Simulation summary

We ran r²SCAN with HSE06 band edges on S on the O site (SO) in β-Cs2I4O11 (Wyckoff position 4e at (0.4, 0.03, 0.61)) (remark: further charges may be stable) and found that its number of unpaired electrons per defect of charge +4 is 2, its number of unpaired electrons per defect of charge +2 is 0.00 and its number of unpaired electrons per defect of charge 0 is 0.00. We ran r²SCAN with HSE06 band edges on the Se self-interstitial (Se_i) in ordered Cd0.25Zn0.75Se [P-43m] and found that its number of unpaired electrons per defect of charge +1 is 1 and its number of unpaired electrons per defect of charge 0 is 0.00.